First-principles data

- LuMoN2 in R-3m: PET-OMAD-S (machine-learned potential) elastic stiffness constant C44 191.6 GPa, VRH Poisson's ratio 0.231, longitudinal sound velocity vl (polycrystalline) 6.226 km/s, transverse elastic wave velocity in the polycrystal 3.681 km/s, θD from elastic constants 547.4 K
- MgAu2CoC in P4/mmm, on the lattice of MgRh2CoC: DFT-HSE06 elastic stiffness constant C44 -2.66 GPa, highest spin moment of any atom 1.671 μB
- AgAl2Se4 in P-42m: MACE-MPA-0 (machine-learned potential) elastic stiffness constant C44 16.36 GPa, VRH Poisson's ratio 0.268, longitudinal sound velocity vl (polycrystalline) 2.999 km/s, transverse elastic wave velocity in the polycrystal 1.690 km/s, θD from elastic constants 188.1 K
- AgAuZnSiTe4 in I-4: DFT-PBEsol elastic stiffness constant C44 25.06 GPa, VRH Poisson's ratio 0.354, longitudinal sound velocity vl (polycrystalline) 3.423 km/s, transverse elastic wave velocity in the polycrystal 1.625 km/s, θD from elastic constants 177.3 K
- YLi2Sn2 in P4/nmm: PET-OMat-S (machine-learned potential) elastic stiffness constant C44 28.55 GPa, VRH Poisson's ratio 0.286
- BaRh3Sn2 in P6/mmm: SevenNet-0 (machine-learned potential) elastic stiffness constant C44 46.05 GPa, VRH Poisson's ratio 0.325, longitudinal sound velocity vl (polycrystalline) 4.031 km/s, transverse elastic wave velocity in the polycrystal 2.054 km/s, θD from elastic constants 246.4 K
- TaWCo3Cu in R3m: MACE-MPA-0 (machine-learned potential) elastic stiffness constant C44 73.72 GPa, VRH Poisson's ratio 0.351, longitudinal sound velocity vl (polycrystalline) 4.998 km/s, transverse elastic wave velocity in the polycrystal 2.398 km/s, θD from elastic constants 345.1 K
- Fe7Ni2 in P-3m1: EAM (force field) elastic stiffness constant C44 57.15 GPa, VRH Poisson's ratio 0.318, longitudinal sound velocity vl (polycrystalline) 5.569 km/s, transverse elastic wave velocity in the polycrystal 2.875 km/s, θD from elastic constants 422.3 K
- La3CuN3 in P4/mmm: MACE-MPA-0 (machine-learned potential) elastic stiffness constant C44 39.53 GPa, VRH Poisson's ratio 0.292, longitudinal sound velocity vl (polycrystalline) 4.927 km/s, transverse elastic wave velocity in the polycrystal 2.671 km/s, θD from elastic constants 339.2 K
- Sr2PtAl in R3m: MACE-MPA-0 (machine-learned potential) elastic stiffness constant C44 7.24 GPa, VRH Poisson's ratio 0.327, longitudinal sound velocity vl (polycrystalline) 2.723 km/s, transverse elastic wave velocity in the polycrystal 1.381 km/s, θD from elastic constants 142.3 K
- Nb2Rh2AlSb in I-42d: PET-OMAD-S (machine-learned potential) elastic stiffness constant C44 83.70 GPa, VRH Poisson's ratio 0.299, longitudinal sound velocity vl (polycrystalline) 5.923 km/s, transverse elastic wave velocity in the polycrystal 3.170 km/s, θD from elastic constants 399.5 K
- VCoFe in P4/nmm: MACE-MPA-0 (machine-learned potential) elastic stiffness constant C44 96.01 GPa, VRH Poisson's ratio 0.355
- TaCu2In in P4/mmm: PET-OMat-S (machine-learned potential) elastic stiffness constant C44 74.46 GPa, VRH Poisson's ratio 0.319, longitudinal sound velocity vl (polycrystalline) 4.095 km/s, transverse elastic wave velocity in the polycrystal 2.113 km/s, θD from elastic constants 279.9 K
- GaAl2Bi3 in P3m1: DFT-r2SCAN elastic stiffness constant C44 19.62 GPa, VRH Poisson's ratio 0.267, longitudinal sound velocity vl (polycrystalline) 3.438 km/s, transverse elastic wave velocity in the polycrystal 1.939 km/s, θD from elastic constants 201.9 K
- Ru5Pt4Mn in P4/mmm: MACE-MPA-0 (machine-learned potential) (remark: not the ground state) elastic stiffness constant C44 184.6 GPa, VRH Poisson's ratio 0.281, longitudinal sound velocity vl (polycrystalline) 5.470 km/s, transverse elastic wave velocity in the polycrystal 3.018 km/s, θD from elastic constants 412.7 K
- B4NP2As in P3m1: PET-MAD-S 1.6 (machine-learned potential) elastic stiffness constant C44 115.8 GPa, VRH Poisson's ratio 0.274, theoretical Vickers hardness (Hv, empirical model) 14.39 GPa, longitudinal sound velocity vl (polycrystalline) 9.057 km/s, transverse elastic wave velocity in the polycrystal 5.050 km/s, θD from elastic constants 757.8 K
- Ti4Cu3 in I4/mmm: MACE-MPA-0 (machine-learned potential) elastic stiffness constant C44 87.75 GPa, VRH Poisson's ratio 0.329, longitudinal sound velocity vl (polycrystalline) 5.783 km/s, transverse elastic wave velocity in the polycrystal 2.920 km/s, θD from elastic constants 396.5 K
- PtNi2Ge4 in R-3m: PET-OMat-S (machine-learned potential) elastic stiffness constant C44 58.87 GPa, VRH Poisson's ratio 0.325, longitudinal sound velocity vl (polycrystalline) 4.565 km/s, transverse elastic wave velocity in the polycrystal 2.325 km/s, θD from elastic constants 309.8 K
- PoBiBr in P3m1: PET-MAD-S 1.6+D3(BJ) (machine-learned potential) elastic stiffness constant C44 13.28 GPa, VRH Poisson's ratio 0.295
- VFe6Ir in P4/mmm: SevenNet-0 (machine-learned potential) elastic stiffness constant C44 90.06 GPa, VRH Poisson's ratio 0.414, longitudinal sound velocity vl (polycrystalline) 4.896 km/s, transverse elastic wave velocity in the polycrystal 1.879 km/s, θD from elastic constants 276.7 K
- MgHgPb2As4 in I-4, on the lattice of MgHgSn2As4: MACE-MPA-0 (machine-learned potential) elastic stiffness constant C44 4.41 GPa, VRH Poisson's ratio 0.453, longitudinal sound velocity vl (polycrystalline) 3.102 km/s, transverse elastic wave velocity in the polycrystal 0.907 km/s, θD from elastic constants 100.2 K
- BaPdAuGa in R3m, on the lattice of BaPdCuGa: SevenNet-0 (machine-learned potential) elastic stiffness constant C44 20.44 GPa, VRH Poisson's ratio 0.367, longitudinal sound velocity vl (polycrystalline) 3.464 km/s, transverse elastic wave velocity in the polycrystal 1.589 km/s, θD from elastic constants 185.6 K
- SnSi5CGe5 in P3m1: PET-OMAD-S (machine-learned potential) elastic stiffness constant C44 36.63 GPa, VRH Poisson's ratio 0.289, theoretical Vickers hardness (Hv, empirical model) 5.770 GPa, longitudinal sound velocity vl (polycrystalline) 5.455 km/s, transverse elastic wave velocity in the polycrystal 2.972 km/s, θD from elastic constants 361.9 K
- Hf5AgIn4 in P4/mmm: PET-OMat-S (machine-learned potential) elastic stiffness constant C44 71.32 GPa, VRH Poisson's ratio 0.296, longitudinal sound velocity vl (polycrystalline) 3.736 km/s, transverse elastic wave velocity in the polycrystal 2.010 km/s, θD from elastic constants 241.3 K
- CuHg2GaS4 in I-42m: DFT-PBEsol elastic stiffness constant C44 31.01 GPa, VRH Poisson's ratio 0.357, longitudinal sound velocity vl (polycrystalline) 4.026 km/s, transverse elastic wave velocity in the polycrystal 1.898 km/s, θD from elastic constants 227.4 K
- Pt5AgSi in P4/mmm: PET-OMat-S (machine-learned potential) elastic stiffness constant C44 54.64 GPa, VRH Poisson's ratio 0.379, longitudinal sound velocity vl (polycrystalline) 4.005 km/s, transverse elastic wave velocity in the polycrystal 1.767 km/s, θD from elastic constants 235.9 K
- CaTaNbCo3 in I4/mmm: PET-OMat-S (machine-learned potential) elastic stiffness constant C44 35.05 GPa, VRH Poisson's ratio 0.325, longitudinal sound velocity vl (polycrystalline) 4.548 km/s, transverse elastic wave velocity in the polycrystal 2.316 km/s, θD from elastic constants 304.9 K
- Ag5Cu3 in P4/mmm: EAM (force field) elastic stiffness constant C44 53.96 GPa, VRH Poisson's ratio 0.380, longitudinal sound velocity vl (polycrystalline) 3.932 km/s, transverse elastic wave velocity in the polycrystal 1.733 km/s, θD from elastic constants 234.0 K
- ZnS in P4_2/mnm: Stillinger-Weber (force field) elastic stiffness constant C44 29.28 GPa, VRH Poisson's ratio 0.352, longitudinal sound velocity vl (polycrystalline) 6.001 km/s, transverse elastic wave velocity in the polycrystal 2.871 km/s, θD from elastic constants 342.3 K; vs experiment: ZnS (phase not stated): Debye temperature = 310 K; ZnS (sphalerite, F-43m): Poisson's ratio = 0.29 (CVD material), longitudinal speed of sound = 5.31 km/s, transverse speed of sound = 2.56 km/s
- CdScSbS in R3m: MACE-MPA-0 (machine-learned potential) elastic stiffness constant C44 11.30 GPa, VRH Poisson's ratio 0.391, longitudinal sound velocity vl (polycrystalline) 3.238 km/s, transverse elastic wave velocity in the polycrystal 1.371 km/s, θD from elastic constants 147.0 K
- Cs2AgGeBr5Cl in I4mm: PET-OMAD-S (machine-learned potential) elastic stiffness constant C44 11.31 GPa, VRH Poisson's ratio 0.318, longitudinal sound velocity vl (polycrystalline) 3.046 km/s, transverse elastic wave velocity in the polycrystal 1.572 km/s, θD from elastic constants 168.1 K
- Al2Te3 in I4_1md: PET-OMAD-S (machine-learned potential) elastic stiffness constant C44 7.86 GPa, VRH Poisson's ratio 0.286, longitudinal sound velocity vl (polycrystalline) 2.607 km/s, transverse elastic wave velocity in the polycrystal 1.426 km/s, θD from elastic constants 144.9 K